At the r2SCAN level, Mn5FeIr3 (space group Cmcm) shows a density of 12.28 g/cm³, an energy above competing phases of 50 meV/atom, a cohesive energy of 5.02 eV/atom and a states at Fermi level of 0.48 per eV per atom. According to r2SCAN, TiMnNd2O6 (space group P21/c) has a shear modulus of 74 GPa and a Young's modulus of 194 GPa. At the r2SCAN level, ReMn3Al2Ge2 (space group P-4m2) shows a density of 8.18 g/cm³, an energy above competing phases of 164 meV/atom, a cohesive energy of 4.11 eV/atom and a states at Fermi level of 0.34 per eV per atom. According to r2SCAN+U, ScFeCaO4 (space group P4122) has a largest atomic moment of 3.86 μB, a magnetisation of 0.00 T and a lead of parallel spins over the best other order of -7 meV per magnetic atom. According to r2SCANh, Ba4Sm4Zn4Mn2Fe2O21 (space group P-4m2) (remark: 4f moments left out) has a net magnetic moment of 0.00 μB per atom. At the PBEsol level, Ti6NbGa (space group Amm2) shows a net magnetic moment of 0.00 μB per atom. According to r2SCAN, RhScB (space group Pbam) has a formation energy of -0.84 eV per atom. At the r2SCAN+rVV10 level, In3ScS6 (space group P-31m) shows a net magnetic moment of 0.00 μB per atom.